| crystal | symmetry | case | functional | remark | surface energy [J/m2] |
|---|---|---|---|---|---|
| Ge2 Hf1 N4(0001) slab | P-3m1, No. 164 | - | r2SCAN meta-GGA | - | 0.1 |
| Ge1 Se5 Sn4(1 0 0) slab | Pnma, No. 62 | - | r2SCAN+rVV10 | - | 0.3 |
| beta-WB | Cmcm | (111) surface | r2SCAN meta-GGA | - | 2.3 |
| C8 Ge1 Si7(20-21) slab | P6_3mc, No. 186 | - | r2SCAN meta-GGA | may be polar | 3.3 |
| GaSnSbO6 | P42nm | (100) surface | r2SCAN meta-GGA | - | 1.4 |
| Os7Ga12Al12 | Pm-3 | (210) surface | r2SCAN meta-GGA | may be polar | 1.5 |
| B2 Ta5 W4(1 0 1) slab | Cmmm, No. 65 | - | r2SCAN meta-GGA | - | 3.2 |
| Br2 Pr1(0 0 1) slab | I4/mmm, No. 139 | - | r2SCAN+rVV10 | - | 0.1 |
| Ag1 Li1 Mg2(2 1 0) slab | Fm-3m, No. 225 | - | r2SCAN meta-GGA | - | 0.9 |
| H4 Li1 Pd3(1 1 0) slab | Pbam, No. 55 | - | DFT (PBEsol) | - | 0.9 |
| Bi2Ru2O7 | Fd-3m | (111) surface | r2SCAN meta-GGA | - | 0.9 |
| TlGe2PTe4 | R3m | (0001) surface | r2SCAN meta-GGA | perhaps lowered by a distortion | 0.2 |